## Mg3GeC2N6 (No. 12)
DFT-LDA results
remark: doubtful: it includes the strain energy of another functional's geometry
energy of mixing from MgCN2 and MgGeN2 in the R-3m structure: 224.4 meV/atom

## ZnPb3S2Se2 (No. 25)
HISS results
volume: 26.2 Å³ per atom

## Cu2CoIrS4 (Pm)
DFT (r2SCAN) results
highest zone-centre vibration of the computed cell: 443.4 cm⁻¹
energy of mixing from CuIrS2 and CuCoS2 in the P21/m structure: 9.669 meV/atom

## SrCaTiPtO6 (No. 82)
hybrid DFT (HSE06) results
energy of formation: -2.41 eV per atom